Computed values

## Sn₅Ge₃ (Cm), ordered Cm structure with 38% unlike-atom pairs
MACE-MPA-0 (machine-learned potential) results
energy relative to the Cm order with 75% unlike pairs: 27.24 meV/atom

## GeSiO₄ (Cc)
PBE results
energy relative to the Cm order with 75% unlike pairs: -4.024 meV/atom